Simulation summary

formula; case; functional; remark; initial-state Zn 1s binding energy relative to the average for zinc in the defect-free film [eV]; defect-induced initial-state shift in the Zn 1s binding energy of the same atom [eV]
amorphous In-Zn oxide (In:Zn = 1:2); "Zn atom (bonded to 5 O; 3.55 Å from the defect) at interstitial H (charge -1; as a hydroxyl; nearest metals Zn at 2.2 Å, Zn at 2.4 Å, Zn at 2.5 Å, Zn at 2.5 Å and Zn at 2.6 Å)"; r²SCAN; "not checked against measurements; a learned potential made the glass; it may ionize in a larger cell; metals trap two of the electrons, and in HSE06 such forms are almost never as stable as charge +1; includes a lasting rearrangement of the glass; without the cell's charged background, about 0.2 eV higher per unit of positive charge; with the core hole its sign may differ"; -0.20; 0.03
amorphous In-Zn oxide (In:Zn = 1:3); "Zn atom (bonded to 4 O; 3.56 Å from the defect) at an O vacancy holding two H (charge 0; as two H on metals; the missing O was bonded to 4 Zn; nearest metals Zn at 1.7 Å, Zn at 2.0 Å, Zn at 2.5 Å, Zn at 3.1 Å and Zn at 3.4 Å)"; r²SCAN; "not checked against measurements; a learned potential made the glass; includes a lasting rearrangement of the glass; with the core hole its sign may differ"; 0.62; 0.13
amorphous In-Ga-Zn oxide (In:Ga:Zn = 5:1:6); "Zn atom (with a share of the trapped electrons; neighbours O at 1.93, 2.02 and 2.14 Å; nearest metal Zn at 2.36 Å; 4.3 Å from the defect) at interstitial H (charge -1; as a hydroxyl; nearest metals Zn at 2.3 Å, In at 2.5 Å, Ga at 2.8 Å, In at 3.0 Å and Zn at 3.2 Å)"; r²SCAN; "not checked against measurements; a learned potential made the glass; it may ionize in a larger cell; metals trap two of the electrons, and in HSE06 such forms are almost never as stable as charge +1; includes a lasting rearrangement of the glass; without the cell's charged background, about 0.2 eV higher per unit of positive charge; with the core hole its sign may differ"; 0.48; 0.48
amorphous GaZnO_x (Ga/Zn = 1/5); "Zn atom (bonded to 4 O; 3.91 Å from the defect) at an O vacancy (charge 0; the missing O was bonded to 2 Ga and 1 Zn; nearest metals Ga at 1.3 Å, Ga at 1.5 Å, Zn at 2.6 Å, Zn at 3.1 Å and Zn at 3.1 Å)"; r²SCAN; "not checked against measurements; a learned potential made the glass; with the core hole its sign may differ"; -0.45; -0.37
amorphous Ga-Zn oxide (Ga:Zn = 1:2); "Zn atom (bonded to 4 O; 3.43 Å from the defect) at an O vacancy (charge 0; the missing O was bonded to 1 Ga and 3 Zn; nearest metals Ga at 1.4 Å, Zn at 1.6 Å, Zn at 2.2 Å, Zn at 2.3 Å and Zn at 3.2 Å)"; r²SCAN; "not checked against measurements; a learned potential made the glass; with the core hole its sign may differ"; 0.68; 0.03
amorphous mixed oxide of indium, gallium and zinc in the atomic proportions 5:1:3; "Zn atom (bonded to 4 O; 3.45 Å from the defect) at an O vacancy (charge +2; the missing O was bonded to 2 In and 2 Zn; nearest metals In at 2.1 Å, Zn at 2.2 Å, In at 2.6 Å, Zn at 2.8 Å and In at 3.4 Å)"; r²SCAN; "not checked against measurements; a learned potential made the glass; without the cell's charged background, about 0.2 eV higher per unit of positive charge; with the core hole its sign may differ"; -0.05; 0.06
amorphous mixed oxide of indium, gallium and zinc in the atomic proportions 1:1:4; "Zn atom (bonded to 4 O; 3.68 Å from the defect) (the higher in shift of 2 such) at interstitial H (charge +1; as a hydroxyl; nearest metals Zn at 2.4 Å, Zn at 2.5 Å, Zn at 2.5 Å, Zn at 2.7 Å and In at 3.2 Å)"; r²SCAN; "not checked against measurements; a learned potential made the glass; without the cell's charged background, about 0.2 eV higher per unit of positive charge; with the core hole its sign may differ"; 0.29; 0.03
amorphous In-Ga-Zn oxide (In:Ga:Zn = 1:3:6); "Zn atom (bonded to 4 O; 3.69 Å from the defect) at an O vacancy holding two H (charge +2; as one H on metal and a hydroxyl; the missing O was bonded to 4 Zn; nearest metals Zn at 1.8 Å, Zn at 2.1 Å, Zn at 2.7 Å, Zn at 2.9 Å and Ga at 3.5 Å)"; r²SCAN; "not checked against measurements; a learned potential made the glass; without the cell's charged background, about 0.2 eV higher per unit of positive charge; with the core hole its sign may differ"; 0.24; 0.16
amorphous mixed oxide of indium, gallium and zinc in the atomic proportions 3:2:1; "Zn atom (bonded to 4 O; to 5 O without the defect; 3.63 Å from the defect) at interstitial H (charge +1; as a hydroxyl; nearest metals Zn at 2.4 Å, In at 2.6 Å, Zn at 2.8 Å, Ga at 3.2 Å and Ga at 3.4 Å)"; r²SCAN; "not checked against measurements; a learned potential made the glass; without the cell's charged background, about 0.2 eV higher per unit of positive charge; with the core hole its sign may differ"; -0.35; -0.21
amorphous InGaZnO4 (cooled at 3 K/ps); "Zn atom (bonded to 5 O; 3.30 Å from the defect) at interstitial H (charge -1; as a hydroxyl; nearest metals Ga at 2.4 Å, Ga at 2.4 Å, Zn at 2.6 Å, Ga at 3.2 Å and Ga at 3.3 Å)"; r²SCAN; "not checked against measurements; a learned potential made the glass; it may ionize in a larger cell; metals trap two of the electrons, and in HSE06 such forms are almost never as stable as charge +1; without the cell's charged background, about 0.2 eV higher per unit of positive charge; with the core hole its sign may differ"; 0.07; 0.19
amorphous In-Ga-Zn oxide (In:Ga:Zn = 2:1:3); "Zn atom (neighbours O at 1.91, 1.96, 2.02 and 2.11 Å; nearest metal Zn at 2.77 Å; 2.35 Å from the defect) at interstitial H (charge +1; as a hydroxyl; nearest metals Zn at 2.2 Å, Zn at 2.4 Å, Zn at 2.4 Å, Zn at 2.5 Å and Zn at 3.2 Å)"; r²SCAN; "not checked against measurements; a learned potential made the glass; includes a lasting rearrangement of the glass; without the cell's charged background, about 0.2 eV higher per unit of positive charge; with the core hole its sign may differ"; 0.53; 0.31
amorphous InZnO_x (In/Zn = 1/5); "Zn atom (bonded to 4 O; 3.08 Å from the defect) at interstitial H (charge +1; as a hydroxyl; nearest metals Zn at 2.2 Å, Zn at 2.4 Å, Zn at 2.5 Å, Zn at 2.6 Å and Zn at 3.0 Å)"; r²SCAN; "not checked against measurements; a learned potential made the glass; includes a lasting rearrangement of the glass; without the cell's charged background, about 0.2 eV higher per unit of positive charge; with the core hole its sign may differ"; 0.10; -0.05
amorphous InZnO_x (In/Zn = 2/1); "Zn atom (bonded to 4 O; 3.90 Å from the defect) at two interstitial H from a split H2 (charge 0; as one H on metal and a hydroxyl; the metals nearest to either H are Zn at 1.8 Å, In at 2.0 Å, Zn at 2.5 Å, In at 2.6 Å and In at 2.6 Å)"; r²SCAN; "not checked against measurements; a learned potential made the glass; with the core hole its sign may differ"; -0.43; -0.17
amorphous mixed oxide of indium, gallium and zinc in the atomic proportions 1:3:2; "Zn atom (bonded to 4 O; 3.30 Å from the defect) at an O vacancy (charge 0; the missing O was bonded to 1 In and 2 Ga; nearest metals Ga at 1.6 Å, Ga at 1.8 Å, In at 2.5 Å, Ga at 3.0 Å and Zn at 3.2 Å)"; r²SCAN; "not checked against measurements; a learned potential made the glass; with the core hole its sign may differ"; -0.23; 0.15
amorphous InZnO_x (In/Zn = 5/1); "Zn atom (bonded to 4 O; 3.36 Å from the defect) at an O vacancy (charge 0; the missing O was bonded to 3 In; nearest metals In at 1.8 Å, In at 1.9 Å, In at 2.2 Å, Zn at 3.4 Å and Zn at 3.5 Å)"; r²SCAN; "not checked against measurements; a learned potential made the glass; it may ionize in a larger cell; includes a lasting rearrangement of the glass; with the core hole its sign may differ"; 0.13; 0.09
amorphous GaZnO_x (Ga/Zn = 1/1); "Zn atom (bonded to 4 O; 3.28 Å from the defect) at interstitial H (charge -1; as a hydroxyl; nearest metals Zn at 2.2 Å, Zn at 2.4 Å, Ga at 2.5 Å, Ga at 3.0 Å and Ga at 3.0 Å)"; r²SCAN; "not checked against measurements; a learned potential made the glass; metals trap two of the electrons; includes a lasting rearrangement of the glass; without the cell's charged background, about 0.2 eV higher per unit of positive charge; with the core hole its sign may differ"; 0.25; 0.44
amorphous InZnO_x (In/Zn = 1/1); "Zn atom (bonded to 4 O and 1 H; to 5 O without the defect; 2.10 Å from the defect) at an O vacancy holding one H (charge -1; as H on metal; the missing O was bonded to 1 In and 3 Zn; nearest metals Zn at 2.2 Å, Zn at 2.2 Å, Zn at 2.2 Å, In at 2.3 Å and Zn at 2.7 Å)"; r²SCAN; "not checked against measurements; a learned potential made the glass; it may ionize in a larger cell; metals trap two of the electrons, and in HSE06 such forms are almost never as stable as charge +1; without the cell's charged background, about 0.2 eV higher per unit of positive charge; with the core hole its sign may differ"; 0.34; 0.54
amorphous GaZnO_x (Ga/Zn = 2/1); "Zn atom (bonded to 4 O; 2.98 Å from the defect) at interstitial H (charge -1; as H on metal; nearest metals Ga at 1.6 Å, Zn at 1.8 Å, Zn at 3.0 Å, Ga at 3.4 Å and Ga at 3.4 Å)"; r²SCAN; "not checked against measurements; a learned potential made the glass; usually not the lowest form at this charge; without the cell's charged background, about 0.2 eV higher per unit of positive charge; with the core hole its sign may differ"; -0.47; -0.26
amorphous GaZnO_x (Ga/Zn = 5/1); "Zn atom (bonded to 4 O; 3.79 Å from the defect) at an O vacancy (charge +2; the missing O was bonded to 3 Ga; nearest metals Ga at 1.7 Å, Ga at 2.4 Å, Ga at 2.7 Å, Ga at 2.9 Å and Ga at 3.2 Å)"; r²SCAN; "not checked against measurements; a learned potential made the glass; without the cell's charged background, about 0.2 eV higher per unit of positive charge; with the core hole its sign may differ"; -0.21; 0.02